Computed values

Formula; Space group; Theory; Calculated least direct gap [eV]
LuLiTe₂; P3m1, No. 156; HSE; 3.09
PdTeIBr; P-1; HSE; 1.26
BiNaCs₂; F-43m, No. 216; HSE; 0.91
BiKTe₂; I4₁/amd, No. 141; rev-vdW-DF2; 0.55